{"compound": "MoH5C9O3F3", "space_group": "#1", "method": "DFT-HSE06", "calculated least direct gap [eV]": 4.13, "calculated band gap with spin-orbit coupling [eV]": 4.13}
{"compound": "C30H28B2N2O4", "space_group": "#2", "method": "DFT-HSE06", "calculated least direct gap [eV]": 3.38, "calculated band gap with spin-orbit coupling [eV]": 3.35}